{"formula": "PbThTe₃", "sg": "Pnma", "xc": "r2SCAN+rVV10", "computed band-gap energy [eV]": 1.53}
{"formula": "BaPtGe₃", "sg": "I4mm", "case": "(100) surface plane", "xc": "PBE", "surface formation energy [J/m²]": 0.68}
{"formula": "10 µm of 3C-BN, doped to 1e16 cm⁻³", "xc": "PBEsol", "energy relative to the phase-separated binaries [meV/atom]": 0.0}
{"formula": "LiNb₂Se₄", "sg": "P3̄m1", "xc": "r2SCAN", "ΔEf [eV per atom]": -1.12}
{"formula": "BaBr₂·2H₂O", "sg": "P4/nmm", "xc": "DD-r2SCANH with spin-orbit coupling", "DD-r²SCANH Eg(min. direct) − Eg(fundamental) [eV]": 0.00}
{"formula": "ZrF", "sg": "R-3m", "xc": "r2SCAN+rVV10", "net spin moment [μB/atom]": 0.00}
{"formula": "−1.2% strained Ir₃Ru/Ru(0001) surface at 10000 Pa and 160 °C", "xc": "RPBE", "remark": "counted from water less hydrogen", "energy of O(ads) [eV]": 0.80}
{"formula": "parascandolaite (KMgF₃)", "xc": "r2SCAN+U ΔSCF", "energy distance of the 5d state of divalent europium below the bottom of the conduction band [eV]": 1.11}
{"formula": "full-Heusler Pd₂HfIn", "xc": "r2SCAN", "crystal density [g/cm3]": 11.99, "energy above the lowest-energy combination of other phases [meV/atom]": -26, "cohesive energy per atom [eV per atom]": 4.97, "DOS at the Fermi level [per eV per atom]": 0.55}
{"formula": "double perovskite Ba₂SmSbO₆", "xc": "PBEsol", "Hubbard-I f-to-conduction-band excitation energy [eV]": 7.1}
{"formula": "ZrMnFeSi2", "sg": "I-4m2", "xc": "r2SCAN", "mean atomic volume [Å³ per atom]": 14.4}
{"formula": "MnBrCl", "sg": "P3m1", "xc": "r2SCAN+rVV10", "computed band-gap energy [eV]": 3.12}
{"formula": "LiBiCr₂O₈", "sg": "C2", "case": "(001) surface plane", "xc": "r2SCAN+rVV10", "ionisation potential from a semi-local functional [eV]": 7.20, "semilocal electron affinity χ = E_vac − EC [eV]": 5.05}
{"formula": "δ-AlO(OH)", "sg": "Pmn2₁", "xc": "r2SCAN+rVV10, with polar phonons by Feynman's polaron", "mp* (large electron polaron) [m_0]": 0.538}
{"formula": "NaHf3Pd5", "sg": "I4mm", "case": "(001) surface, another cut", "xc": "r2SCAN+rVV10", "surface formation energy [J/m²]": 0.82}
{"formula": "NV⁻ defect with Sn(side) and Sn(back) in 3C-SiC (5.82% ¹³C, 1% ²⁹Si) strained by (+1.2, +0.6, 0)%", "xc": "r2SCAN hyperfine tensors in a cluster-correlation expansion (single nuclei)", "Ramsey coherence time T2* [µs]": 0.456}